Computed values

tetragonal BaNiSnGe2 in I4mm
functional: HSE06
average DOS within approximately ±0.2 eV of the Fermi level: 0.325 states/eV per atom

rhombohedral AlTe in R-3m
functional: r2SCAN+D3(BJ)
static k value: 9